Calculated properties

PBEsol predicts that YSc4InN6 in Cm, No. 8 (-3% axial strain in the [010] direction) has an average volume per atom of 11.8 Å³ per atom. LDA gives cubic SrTiO3 in Pm-3m a Poisson's ratio ν_H in the Hill approximation of 0.237, a longitudinal wave velocity of the polycrystalline aggregate of 8.348 km s⁻¹, a S-wave velocity of the polycrystalline material of 4.900 km s⁻¹ and a Debye temperature from elastic constants of 717.1 K. When it is measured, the Poisson's ratio is 0.226 (perovskite, cubic, 298 K, Hill average of single-crystal constants, ultrasonic pulse), the longitudinal speed of sound is 8.029 km/s (perovskite, 298 K, Hill average of single-crystal elastic constants, ultrasonic pulse), the transverse speed of sound is 4.778 km/s (perovskite, cubic, 298 K, Hill average of single-crystal constants, ultrasonic pulse) and the Debye temperature is 490 K.